Calculated properties

PBE0-D3(BJ)/SMD//B3LYP-D4 predicts that the aqueous cleavage of the B-N bond of B(NH2)(OH)-NHB(NH2)2 (a cluster model of boron nitride) by HF2⁻ (3 further explicit waters, etchant at 1 mol/L, associative path) (remark: this method missed its lab check; the change with temperature is unreliable) has a log10 of the per-bond transition state theory rate in s⁻¹ at 80 °C in 1 M etchant of 2.9.